Crystal  Symmetry  observed  Functional  Remark  net magnetic moment μ [μB/atom]
cubic PtZr$_3$  No. 223  -  DFT (PBE)  -  0.00
trigonal magnesium bromate (Mg(BrO$_3$)$_2$)  No. 147  -  r2SCAN meta-GGA  -  0.00
α-bismuth selenide  -  -  rev-vdW-DF2  -  0.00
orthorhombic H$_4$PdSr$_2$  No. 36  -  r2SCAN meta-GGA  -  0.00
triclinic MoO$_6$W  No. 1  -  r2SCAN meta-GGA  -  0.00
orthorhombic K$_2$MnTe$_2$  No. 72  -  r²SCAN+rVV10  -  0.00
Be6C2N  P-3m1  -  r2SCAN meta-GGA  -  0.00
hexagonal IrSi$_3$Th$_2$  No. 191  -  r2SCAN meta-GGA  -  0.00
cubic Ag$_2$O$_7$Pt$_2$  No. 227  -  r2SCAN meta-GGA  -  0.09
orthorhombic AsKNi  No. 62  -  r2SCAN meta-GGA  -  0.15
cubic CdLiPd$_2$  No. 225  -  r2SCAN meta-GGA  -  0.00
tetragonal sodium ferrate(IV) (Na$_4$FeO$_4$)  No. 82  -  r2SCAN meta-GGA  the magnetic order is undecided  0.00
La2PtO2  P-3m1  -  HSE06 hybrid DFT  -  0.00
fluorite-type iron(II) fluoride  -  FeF2 (amorphous): saturation moment per atom 1.3 μB (film, approximate; saturated at high field, below 21 K, magnetization)  r²SCAN+U  -  0.00
MnS  P63/mmc  -  r2SCAN meta-GGA  -  0.00
orthorhombic Co$_2$Ni$_3$Si$_3$Y  No. 63  -  r2SCAN meta-GGA  -  0.00
LaRhSn2  Cmcm  -  r2SCAN meta-GGA  -  0.00
orthorhombic BHNa$_2$O$_3$  No. 62  -  r2SCAN meta-GGA  -  0.00
Ba2SrSnN  Cmcm  -  r²SCAN+rVV10  the magnetic order is undecided  0.00
tetragonal Ag$_3$NbS$_4$  No. 121  -  vdW-DF-cx  -  0.00
Pm4Lu2O9  Cm  -  r2SCAN meta-GGA  4f moments left out  0.00
tetragonal AtHg  No. 139  -  r²SCAN+rVV10  -  0.00
cubic Co$_2$Mo$_4$N  No. 227  -  r2SCAN meta-GGA  the magnetic order is undecided  0.33
beta-SbO2  C2/c  -  r²SCAN+rVV10  -  0.00
orthorhombic Ca$_2$Ni$_5$Sb$_5$Zr$_3$  No. 44  -  DFT (PBE)  -  0.00
tetragonal AlAuS$_2$  No. 122  -  r2SCAN meta-GGA  -  0.00
tetragonal lithium perchlorate (LiClO$_4$)  No. 141  -  r2SCAN meta-GGA  -  0.00
hexagonal Pt$_2$SbSe$_2$  No. 194  -  r2SCAN meta-GGA  -  0.00
hexagonal gallium triiodide (GaI$_3$)  No. 194  -  HSE06+D3  -  0.00
tetragonal Cd$_2$K$_4$Li$_2$S$_5$  No. 119  -  r²SCAN+rVV10  -  0.00
rhombohedral AuLaO$_2$  No. 166  -  HSE06 hybrid DFT  -  0.00
rhombohedral Cl$_2$Tl  No. 160  -  r²SCAN+rVV10  -  0.00